Computed values

ScInN2 (space group C2/c), carbon replacing nitrogen (next to 3 In and 3 Sc), 1 in 16 by r²SCAN+D3(BJ) (remark: doubtful) => total magnetic moment per cell 0.996 μ_B
CaV2O6 (space group C2/m), rhenium replacing vanadium, 25% Re by DFT (r2SCAN) => total magnetic moment per cell 2 μ_B
Fr2AgGaF6 (space group Fm-3m), neutral fluorine vacancy, 30-atom cell by DFT (PBEsol) (remark: doubtful) => total magnetic moment per cell 0.111 μ_B, highest spin moment of any atom 0.025 μ_B
YLuTa2O8 (space group C2), Ir substituting for Ta (site 1 of 2), 1 in 4 by DFT (PBEsol) => total magnetic moment per cell 2 μ_B, highest spin moment of any atom 1.061 μ_B